Calculated properties

B on Si's site with added H near the interface of pseudomorphic Si0.75Ge0.25 on Si(001), 0.7 Å into the Si0.75Ge0.25 from interface 1 by HISS (remark: one site in one model; shallow levels aren't counted) -> stable charge across the gap of Si0.75Ge0.25 0.00 e
reaction SiH2Cl2* → SiH2Cl* + Cl* on Si-terminated PtSi(011) (axes b < a < c) precovered with 3.8 CH2CHCH2 per nm², 1.58 nm² cell by r²SCAN+rVV10//rev-vdW-DF2 (remark: the same calculation in rev-vdW-DF2 missed its lab check on clean surfaces' barriers; the barrier may be too high, as the path starts above the reactants' lowest state; the layer rearranges into a higher form than its reference, and a lower one may exist) -> activation barrier from the adsorbed reactant 1.29 eV, reverse activation barrier from the separately adsorbed products 1.99 eV, energy of the transition state relative to the gas-phase reactant 0.85 eV, energy of the transition state less that on the clean surface, both relative to the gas 0.83 eV
amorphous InGaZnO4 of low density (5.53 g/cm³), In atom (neighbours O at 2.12, 2.16, 2.24 and 2.42 Å; nearest metal Zn at 3.14 Å; 2.63 Å from the defect) with the most spin in its sphere at an O vacancy holding one H (charge 0; as H on metal; the missing O was bonded to 1 In, 1 Ga and 1 Zn; nearest metals Ga at 1.7 Å, Zn at 2.2 Å, In at 2.6 Å, Zn at 3.1 Å and Zn at 3.5 Å) by r2SCAN (remark: not checked against measurements; a learned potential made the glass; this method's Ga and In couplings were 30 to 70% too small in two measured radicals; the isotropic part lacks core polarization; this form is never the stable one in HSE06) -> isotropic ¹¹⁵In hyperfine coupling 6338 MHz, principal ¹¹⁵In hyperfine value (smallest in size) 6249 MHz, principal ¹¹⁵In hyperfine value (middle in size) 6257 MHz, principal ¹¹⁵In hyperfine value (largest in size) 6508 MHz
diamond cubic elemental silicon in Fd-3m, Au–Te complex (AuSi–TeSi), charge 0, spin 1/2, about Cs symmetry, nucleus: Si with 4 Si at 2.36 to 2.37 Å, 3.81 Å from the atom with the most spin, mean of 2 alike by HSE06 (remark: the isotropic part lacks core polarization) -> isotropic ²⁹Si hyperfine coupling a -22.2 MHz, axial ²⁹Si hyperfine coupling b (A∥ = a + 2b) -3.93 MHz
isolated Ag_ad on W(110) (biaxial tension, ε = 1.5%) by r²SCAN+rVV10 (remark: this method missed its lab check on metal adatoms) -> adsorption energy from the free atom (negative if bound) -3.199 eV
amorphous In-Ga-Zn oxide (In:Ga:Zn = 2:3:1), Ga atom (bonded to 5 O; 3.55 Å from the defect) at an O vacancy (charge +2; the missing O was bonded to 1 In and 2 Ga; nearest metals Ga at 2.4 Å, In at 2.5 Å, Ga at 3.4 Å, In at 3.4 Å and Ga at 3.4 Å) by r2SCAN (remark: not checked against measurements; a learned potential made the glass; includes a lasting rearrangement of the glass; without the cell's charged background, about 0.2 eV higher per unit of positive charge; with the core hole its sign may differ) -> initial-state Ga 1s binding-energy shift (relative to its element's mean in the defect-free film) -0.01 eV, initial-state Ga 1s binding-energy shift (relative to the same atom without the defect) 0.16 eV
N vacancy with 2 H atoms added near the interface between Al2O3 and Al0.25Ga0.75N(0001), 1.5 Å into the Al0.25Ga0.75N from interface 1, the Ga face, (0001), of Al0.25Ga0.75N against Al2O3 by HSE06 (remark: one site in one model) -> net spin moment (charge state -3) 0.00 μB
NH3-mediated hydrolytic cleavage of the silicon–hydrogen bond of Si(SiH3)F2-H (a molecular model of silicon) in water, 3 further explicit waters, etchant at 1 mol/L, associative path by DLPNO-CCSD(T)/CBS//B3LYP-D4 plus ωB97M-V/SMD solvation (remark: this method missed its lab check) -> Gibbs energy of the reactant complex relative to the separated reactants (25 °C) 29.6 kJ/mol, Gibbs energy of the first transition state relative to the separated reactants (Si-O forms and 2 H transfers, 25 °C) 39.3 kJ/mol, Gibbs energy of the intermediate relative to the separated reactants (adduct, 25 °C) -9.1 kJ/mol, Gibbs energy of the second transition state relative to the separated reactants (Si-H breaks and H transfer, 25 °C) 52.3 kJ/mol, Gibbs energy of the product complex relative to the separated reactants (25 °C) -93.2 kJ/mol
silicon-doped diamond (Fd-3m, 1.56% of C sites substituted, 2.8×10²¹ cm⁻³), periodic array of neutral dopants, at the undoped r2SCAN lattice, no spin-orbit coupling by r2SCAN (remark: not checked against measurements) -> band velocity relative to the undoped band's (corrected for the array's band folding, conduction band, at the level that one electron per dopant would reach) 0.93, spectral weight kept by the unfolded band (conduction band, at the level that one electron per dopant would reach) 91 %, share of the band on Si (conduction band, at the level that one electron per dopant would reach) 3.4 %, share of the band on the replaced atom before doping (conduction band, at the level that one electron per dopant would reach) 1.6 %
intermediate in the gas-phase formation of Sc(C2H5)Br2 and Al(C2H5)2Br from ScBr3 and Al(C2H5)3 via ligand exchange, singlet, with both the old and the new bonds by PW6B95-D3(BJ)//ωB97X-D3(BJ) (remark: not checked against measurements) -> enthalpy at 298 K relative to the separated reactants -157.2 kJ/mol
(101) face of α-cristobalite SiO2, hydroxylated with 4.9 single silanols per nm², then loaded with 2.5 HF per nm², one impact of a neutral 25 eV Ar atom, incident along the normal, on a line that passes 1.30 Å from O 1.1 Å below the top and 0.26 Å from Si 2.1 Å below the top, slab at 0 K, depths below the host's highest atom, negative above it by r²SCAN molecular dynamics (remark: one trajectory, not a mean) -> gain in potential energy (at 1.2 fs) 0.00 eV, gain in potential energy (at 7.1 fs) 0.04 eV, gain in potential energy (at 13 fs) 0.18 eV, gain in potential energy (at 18.9 fs) 0.39 eV, gain in potential energy (at 24.9 fs) 0.95 eV, gain in potential energy (at 30.9 fs) 3.88 eV
3C-gallium(III) phosphide, Ga on the P site (GaP), net spin 3 μB at charge +1 and 2 μB at charge 0 by DD-r²SCAN (remark: the spin is unsure; such values missed their lab check) -> relaxation energy (charge +1, from the geometry of charge 0) 0.27 eV, Huang Rhys factor (charge +1, from the geometry of charge 0) 13, effective phonon energy (charge +1, along the +1/0 configuration coordinate) 19 meV, relaxation energy (charge 0, from the geometry of charge +1) 0.31 eV, Huang Rhys factor (charge 0, from the geometry of charge +1) 13, effective phonon energy (charge 0, along the +1/0 configuration coordinate) 23 meV
Pca2₁ Hf0.5Zr0.5O2 with Y on 9.38% and V on 9.38% of the cation sites, stress-free, one quasi-random Hf13Zr13Y3V3O64 cell, lowest unconstrained path found for polarization reversal in 32 formula units by r²SCAN+rVV10 (remark: not checked against measurements; the polar phase is strongly distorted; the path passes a structure below both polar states) -> switching barrier 15.2 meV per formula unit
Hf0.5Zr0.5O2:La,Cl (P21/c monoclinic) with 6.25% cation-site La and 3.12% anion-site Cl, stress-free, one quasi-random Hf15Zr15La2O62Cl2 cell by LDA (remark: not checked against measurements) -> shortest edge of the pseudocubic cell 5.109 Å, middle edge of the pseudocubic cell 5.225 Å, longest edge of the pseudocubic cell 5.248 Å
missing O atom with 2 H atoms added, near the boundary of monoclinic HfO2(001) on amorphous SiO2, 6.2 Å into the amorphous SiO2 from interface 1 by TASK (remark: one site in one model; the passivant doesn't stay bonded at the defect; includes a wider rearrangement of the stack; an unsure charge correction; the same calculation in HSE06 missed its lab check) -> transition level above valence band of monoclinic HfO2 (+4/0) 2.36 eV
amorphous 1:4:1 indium-gallium-zinc oxide, O atom (bonded to 3 Ga; 3.30 Å from the defect) at interstitial H (charge -1; as H on metal; nearest metals Ga at 1.6 Å, Zn at 2.4 Å, Ga at 2.8 Å, Zn at 2.9 Å and Ga at 3.0 Å) by LAK on r²SCAN geometries (remark: such values missed their lab check; a learned potential made the glass; usually not the lowest form at this charge) -> quadrupole coupling C_Q of ¹⁷O 4.79 MHz